With DFT-r2SCAN, we obtain for cubic Nb$_3$Fe$_3$C (space group Fd-3m, cubic) a shear modulus of 114 GPa and a Young's modulus of 286 GPa. With r2SCAN+rVV10, we obtain for orthorhombic Zn$_2$BeSe$_3$ (space group Cmc2$_1$, orthorhombic) a density of 5.08 g/cm³, an energy above competing phases of 10 meV/atom and a cohesive energy of 3.41 eV/atom. With DFT-r2SCAN, we obtain for TcSi3 (space group C2/c) a density of 5.27 g/cm³, a cohesive energy of 5.26 eV/atom and a states at Fermi level of 0.342 per eV per atom. With r2SCAN+U, we obtain for monoclinic Hg$_2$Mn$_3$O$_8$ (space group C2/m, monoclinic) a volume of 11.7 Å³ per atom. With DFT-r2SCAN, we obtain for Ca3N2 (space group R32) an electronic permittivity of 6.25, a lowest optical vibration at Γ of 153 cm⁻¹ and a highest vibration at Γ, with the longitudinal shift of 500 cm⁻¹. Calculations on hexagonal NaCdAs (space group P6$_3$mc, hexagonal) with derived from the RPA on a second structure type (on r2SCAN's orbitals) yield an absolute RPA energy difference from the half-Heusler form of 13 meV per atom. With r2SCAN+DMFT at 600 K with a fixed double counting, paramagnetic, we obtain for tetragonal LaCoC (space group P4$_2$/mmc, tetragonal) (double counting: fixed, bands: r2scan, kelvin: 600) a paramagnet's gap by DMFT of 0.0 eV, a paramagnet's largest lasting local moment along one axis by DMFT of 0.48 μB and a largest instantaneous local moment along one axis by DMFT of 1.47 μB. Calculations on rhombohedral Mn$_2$Co$_2$Si (01-18) (space group R-3m, rhombohedral) with DFT-r2SCAN yield a work function of 4.34 eV.